Computed values

Calculations on a symmetric Σ7 (321)[-111] tilt grain boundary in NiAl (CsCl structure) decorated with S on Ni sites (GB solute coverage = 1.09 atoms nm⁻²) with PBEsol (remark: not checked against measurements) yield a segregation energy from the same sort of site in bulk NiAl (negative if bound) at the most stable site of -1.44 eV.